polar orthorhombic hafnium oxide in Pca21, Zr–vacancy complex (Zr_Hf–V_O), charge -1, spin 1/2, on the O site with 4 Hf at a mean 2.18 Å, about C1 symmetry, nucleus: O with 3 Hf at 2.02 to 2.17 Å, 5.48 Å from the atom with the most spin by HSE06 (remark: the electron may be partly the host's own) → principal ¹⁷O hyperfine value (smallest in size) -5.85 MHz, principal ¹⁷O hyperfine value (middle in size) -5.85 MHz, principal ¹⁷O hyperfine value (largest in size) -8.40 MHz, core-polarization part of the isotropic ¹⁷O hyperfine coupling 0.51 MHz
alpha-alumina in R-3c, C–Y complex (C_Al–Y_Al), charge +2, spin 1/2, about C1 symmetry, nucleus: O with 4 Al at 1.88 to 2.05 Å, 2.34 Å from the atom with the most spin by HSE06 → principal ¹⁷O hyperfine value (smallest in size) 1.61 MHz, principal ¹⁷O hyperfine value (middle in size) 1.81 MHz, principal ¹⁷O hyperfine value (largest in size) -115 MHz, core-polarization part of the isotropic ¹⁷O hyperfine coupling 32.5 MHz